Calculated properties

compound, symmetry, system, functional, remark, lowest phonon resonance frequency (sharp or broad resonance) in the scattering phase shifts [THz]
cubic diamond (C), -, "substitutional Ru, neutral charge state", r2SCAN + T-matrix, not checked against measurements, 6.5
3C-SiC, F-43m, "Na on C's site, charge +3, Na relaxed off the site", HSE06 (partly with r2SCAN force constants) + T-matrix, "not checked against measurements; the defect's scattering is probably a little low; a charged defect's resonance can depend on the cell's size; from a small supercell, whose images affect the defect strongly; rough, as an atom is too loosely held to be harmonic", 1.7
wurtzite AlN, P63mc, "interstitial O, charge +1, 1 unpaired electron", HSE06 (partly with r2SCAN force constants) + T-matrix, not checked against measurements; the defect's scattering is probably a little low; a charged defect's resonance can depend on the cell's size; leaves out scattering by the defect's spin or reorientation, 5.8
bixbyite In2O3, Ia-3, "Ga on In's site, S6-symmetric In site, neutral", r2SCAN + T-matrix, not checked against measurements, 3.9
BN, F4̄3m, "Fe substitutional on B, neutral charge state, spin magnetic moment 5 μB", HSE06 (partly with r2SCAN force constants) + T-matrix, not checked against measurements; leaves out scattering by the defect's spin or reorientation, 7.3